First-principles data

Formula	Symmetry	System	Method	Result
trigonal BiSrCsBr6	P312	-	HISS	theoretical min. direct gap 4.818 eV
cubic nickel mononitride	F-43m	-	LDA	average volume per atom 9.4 Å3/atom
rhombohedral CdNi2Ca	R-3m	-	PBEsol	density of states within about 0.2 eV of the Fermi energy 0.530 states/eV per atom; average Fermi velocity 4.977 10⁵ m/s; Hill shear modulus 26.94 GPa; Hill Young's modulus EH 70.65 GPa; second-order elastic constant C11 156.9 GPa; second-order elastic constant C12 88.96 GPa
rhombohedral Ni3Ba	R-3m	+2% [0001] uniaxial strain, lateral dimensions fixed	PET-OMat-S (machine-learned potential)	minimum optical phonon frequency ω_min at the Γ point (imaginary modes negative) 47.80 cm⁻¹
rhombohedral Ga4InP5	R3m	-	HISS	theoretical min. direct gap 2.357 eV
rhombohedral CdPb3Se2Te2	R3m	-	PBEsol	average volume per atom 29.1 Å3/atom
orthorhombic hafnium germanate	Pmn2_1	-	HSE06	theoretical band gap 3.70 eV
orthorhombic Zn2Cd2MgSe5	Imm2	-	HISS	theoretical min. direct gap 2.522 eV